formula; space group; theory; ΔHf [eV atom⁻¹]
AlCa4Si3; P-1, no. 2; r2SCAN meta-GGA; -0.55